DFT results

Sr3SSe2 in P-3m1 | DFT-LDA | hole mass (harmonic mean over directions) 0.422 m_e
Cd2ZnS2Te in #8 | BEEF-vdW (remark: doubtful) | hole mass (harmonic mean over directions) 0.612 m_e
MgPb4S2Se3 in #160 | TASK | hole mass (harmonic mean over directions) 0.206 m_e
Rb2Co2NiS4 in Fmmm | r2SCAN meta-GGA (remark: doubtful) | hole mass (harmonic mean over directions) 3.131 m_e